Computed values

We ran HSE06 on the (0 1 0) surface plane of HgNaSe in C2/m (thickness t = 8.0 Å) and found that its VBM depth below vacuum is 5.42 eV.
We ran PBEsol on the (1 1 0) surface plane of CuMgP in F-43m (thickness t = 10.2 Å) and found that its VBM depth below vacuum is 3.71 eV.
When the (11-20) surface plane of LaNa3Cl6 in R-3 (thickness t = 14.0 Å) is calculated with HSE06, the VBM depth below vacuum is 7.87 eV.
We ran LDA on the (010) surface of Cd2SnO4 in Pbam (9.9 Å film) and found that its VBM depth below vacuum is 6.21 eV.
We ran LDA on the (010) surface of Be2ZnSe3 in Cc (11.3 Å film) and found that its VBM depth below vacuum is 6.01 eV.
When the (1 1 0) surface plane of polar orthorhombic HfO2 in Pca21 (thickness t = 3.6 Å) is calculated with LDA, the VBM depth below vacuum is 6.59 eV.
When the (11-20) surface plane of SrBaNCl in R3m (thickness t = 3.9 Å) is calculated with HSE12s, the VBM depth below vacuum is 2.95 eV.
We ran N12-SX on the (110) surface of In2AlAs3 in Cmc21 (12.4 Å film) and found that its VBM depth below vacuum is 5.41 eV.
We ran EV93 on a sheet of InSbSe3 and found that its VBM depth below vacuum is 4.87 eV.
When an isolated sheet of SbVS4 in C2/m (2L) is calculated with HSE06+D3(BJ), the VBM depth below vacuum is 6.75 eV.
We ran PBEsol on the (11-20) surface plane of FeNaCs2H6 in P-3m1 (thickness t = 12.3 Å) and found that its VBM depth below vacuum is 2.32 eV.
When a slab model of the (100) surface of AlGaBaTe4 (approximately 8 Å thick, indexed in the unit cell of the ordered structure) is calculated with TASK, the VBM depth below vacuum is 5.74 eV.